DFT results

BaSrZnP2 (Cmc21, #36)
functional: DFT (r2SCAN)
lowest optical phonon at the zone centre (negative if imaginary): 61.80 cm⁻¹

Co2MnSb (Fm-3m, #225), at the lattice parameters of Co2MnGa
functional: DFT-LDA
net magnetic moment: 1.2 μB per atom